Calculations on [Fe(C3H11N2)(OH)(H2O)4]3+ (solvent: water) (octahedral, sextet, ligand bound by 1 amine N, protonated at amine N; ligand, in any protonation state: 1,3-diaminopropane) with ωB97M-V/SMD//B3LYP-D4 with no outer waters yield a Fe–N(amine) Wiberg bond index of 0.29, a Fe–hydroxido Wiberg BO of 0.70, a smallest Fe–O(water) Wiberg bond index (WBI) of 0.15 and a Fe–H₂O Wiberg bond order (highest value) of 0.22.